Calculated properties

Task: estimate the LDA (VWN) result for Al<sub>4</sub>Cr<sub>3</sub>Fe (space group P4/mmm) (remark: not the ground state).
Answer: D(E) averaged from about 0.2 eV below to about 0.2 eV above E<sub>F</sub> 0.917 states/eV per atom, spin polarization near E<sub>F</sub> -14.31 % and largest on-site spin moment 2.379 μB

Task: estimate the PBEsol result for Ag<sub>6</sub>Au (space group R-3m) (at 10 GPa).
Answer: D(E) averaged from about 0.2 eV below to about 0.2 eV above E<sub>F</sub> 0.262 states/eV per atom

Task: estimate the AM05 result for Ge<sub>2</sub>HgS<sub>2</sub>Te (space group P-3m1) (at 3 GPa).
Answer: D(E) averaged from about 0.2 eV below to about 0.2 eV above E<sub>F</sub> 0.109 states/eV per atom

Task: estimate the PBEsol result for Co<sub>4</sub>GeSi (space group P4/mmm).
Answer: D(E) averaged from about 0.2 eV below to about 0.2 eV above E<sub>F</sub> 1.508 states/eV per atom, spin polarization near E<sub>F</sub> -47.57 % and largest on-site spin moment 0.324 μB

Q: What does SOGGA11 give for Co<sub>2</sub>Cu<sub>3</sub>NiSn<sub>2</sub> (space group Pm) (+1% uniaxial strain along [001], other dimensions held)?
A: The D(E) averaged from about 0.2 eV below to about 0.2 eV above E<sub>F</sub> is 0.800 states/eV per atom, the spin polarization near E<sub>F</sub> is -34.52 % and the largest on-site spin moment is 0.887 μB.

Task: estimate the vdW-DF-cx result for KNi<sub>2</sub>Se<sub>2</sub> (space group I4/mmm) (on the lattice of KNi2S2).
Answer: D(E) averaged from about 0.2 eV below to about 0.2 eV above E<sub>F</sub> 1.051 states/eV per atom

Task: estimate the HSE06 result for BaRh3Sn2 (space group P6/mmm) (-2% biaxial strain in the (11-20) plane) (remark: doubtful).
Answer: D(E) averaged from about 0.2 eV below to about 0.2 eV above E<sub>F</sub> 0.239 states/eV per atom and total energy per atom referenced to zero strain 13.47 meV/atom

Task: estimate the rev-vdW-DF2 result for CuGa<sub>2</sub>O<sub>6</sub>Si (space group P-6m2).
Answer: D(E) averaged from about 0.2 eV below to about 0.2 eV above E<sub>F</sub> 0.232 states/eV per atom